DFT results

Crystal  Symmetry  System  Functional  Remark  Result
trigonal MgHgCdS3  P3m1  constrained to the MgHgZnS3 lattice  PBEsol  doubtful  mean electronic relative permittivity 6.547; long-wavelength refractive index (mean over directions) 2.559
rhombohedral Y2MnZrS6  R3  biaxial ε∥ = +0.8%, (10-10) plane  HSE06  -  lattice constant c 18.01 Å; density 3.704 g/cm³; mean distance to the nearest neighbour 2.572 Å; shortest distance from Zr to its first shell of neighbours 2.522 Å; longest distance from Zr to its first shell of neighbours 2.623 Å; strain normal to the (10-10) plane -0.794 %